crystal	system	theory	remark	Rh 3d5/2 BE (vs. EF, one-point calibration to experiment) [eV]	Rh 3d5/2 core-level shift with respect to the substrate line [eV]
bare Rh(111) surface	surface Rh atom (bonded to H and 9 Rh; level with the adsorbate-free surface's top heavy atom; one of 3 alike) beside reacted HI (split into I (on Rh) and H (on Rh)), adsorbed at a surface density of 1.01 × 10¹⁴ per cm²	PBEsol ΔSCF on r²SCAN+rVV10 geometries	its lab check passed, but had no case like this; other products may be lower	306.79	-0.43